Simulation summary

SnSi4CGe4 in No. 1 by GFN1-xTB (tight binding) -> ΔH_mix relative to Si5CGe4 (I-4) and Sn5CGe4 (I-4) -42.33 meV/atom